DFT results

Task: estimate the r²SCAN+rVV10 and r²SCAN result for Bi3AsTe6 (space group R3m, no. 160).
Answer: strongest infrared line 52 cm-1, strongest infrared line's intensity 4194 km/mol, total infrared intensity 7088 km/mol and highest polar longitudinal frequency 176 cm-1

Q: What does r²SCAN give for Ca2GeP2 (space group Cmc2_1, no. 36)?
A: The strongest infrared line is 280 cm-1, the strongest infrared line's intensity is 440 km/mol, the total infrared intensity is 2684 km/mol and the highest polar longitudinal frequency is 362 cm-1.

Task: estimate the r²SCAN result for Sn2CaO4 (space group Imma, no. 74).
Answer: strongest infrared line 360 cm-1, strongest infrared line's intensity 1256 km/mol, total infrared intensity 5568 km/mol and highest polar longitudinal frequency 641 cm-1

Q: What does r²SCAN and HSE06 give for Cr2(CN2)3 (space group R-3c)?
A: The strongest infrared line is 2063 cm-1, the strongest infrared line's intensity is 14925 km/mol, the total infrared intensity is 20549 km/mol and the highest polar longitudinal frequency is 2226 cm-1.